{"compound": "Tl2HfO3", "space_group": "Pnma", "method": "r²SCAN", "calculated band gap [eV]": 2.18}